| compound | system | method | remark | Sc 2p core-level shift relative to the same site in the perfect crystal [eV] | Sc 2p XPS chemical shift vs. the mean of all scandium sites in the defect-free crystal [eV] |
|---|---|---|---|---|---|
| bixbyite Sc₂O₃ | complex of N at the O position and an O-site vacancy (N_O–V_O), charge +1, atom: Sc with 1 N at 1.99 Å and 4 O at 2.02 to 2.14 Å, 2.0 Å from the defect | PBEsol ΔSCF on r²SCAN geometries | such values missed their lab check, which had only other elements | -0.76 | -0.78 |